Simulation summary

an O vacancy with added S near the interface of amorphous Al2O3 on amorphous SiO2, 0.6 Å into the amorphous Al2O3 from interface 1 by TASK (remark: one site in one model; shallow levels aren't counted; includes a wider rearrangement of the stack; its depth differs with its charge) → stable charge with the Fermi level at the VBM of amorphous Al2O3 2 e, stable charge with the Fermi level at the CBM of amorphous Al2O3 0.00 e